{"formula": "Mo₂Cu", "sg": "P3̄m1", "xc": "EAM (force field)", "stiffness matrix element C44 [GPa]": 37.33, "Poisson's ratio (Voigt–Reuss–Hill average)": 0.356, "speed of sound (longitudinal, polycrystalline) [km/s]": 4.317, "polycrystalline transverse sound velocity [km/s]": 2.040, "θ_D from elastic constants [K]": 271.0}